Simulation summary

formula & symmetry & case & theory & result \\
\hline
Y5CuTe4 & I4/m & (110) surface, 20.1 Å film & r2SCAN & mean nearest-neighbour distance 2.893 Å; film thickness t from the outermost nuclear positions 19.33 Å; minimum distance between any two atoms 2.629 Å \\
Fr$_2$NaInF$_6$(1 1 0) surface & Fm$\bar{3}$m & 9.5 Å film & HSE06 & mean nearest-neighbour distance 2.294 Å; film thickness t from the outermost nuclear positions 9.083 Å; minimum distance between any two atoms 2.027 Å \\
AuZn$_2$Ga & - & (110)-oriented film, about 7 Å thick, with Ni for the outermost Au & PBEsol & mean nearest-neighbour distance 2.526 Å; vertical height h between the lowest and highest atoms 4.874 Å; substituent–host nearest-neighbor distance in the film 2.485 Å \\
BeZn$_2$STe$_2$(10$\bar{1}$0) surface & P6$_3$mc & 3.5 Å film & HSE06 & mean nearest-neighbour distance 2.296 Å; film thickness t from the outermost nuclear positions 2.679 Å; minimum distance between any two atoms 1.981 Å \\
Au$_5$CuSn$_6$(11$\bar{2}$0) surface & P$\bar{3}$1m & 7.4 Å film & r2SCAN & mean nearest-neighbour distance 2.716 Å; film thickness t from the outermost nuclear positions 5.980 Å; minimum distance between any two atoms 2.658 Å \\
Ti$_4$PdS$_8$(1 1 0) surface & I$\bar{4}$m2 & 9.9 Å film & r2SCAN & mean nearest-neighbour distance 2.353 Å; film thickness t from the outermost nuclear positions 7.994 Å; minimum distance between any two atoms 2.262 Å \\
ordered Ta$_2$W$_{0.5}$Mo$_{0.5}$(1 1 0) surface & P4/mmm & 6.8 Å film & r2SCAN & mean nearest-neighbour distance 2.725 Å; film thickness t from the outermost nuclear positions 4.486 Å; minimum distance between any two atoms 2.705 Å \\
MoTe$_2$ & P$\bar{6}$m2 & freestanding sheet, 4 layers & r²SCAN+rVV10 & mean nearest-neighbour distance 2.720 Å; vertical height h between the lowest and highest atoms 27.15 Å; average spacing between neighboring layers 7.853 Å \\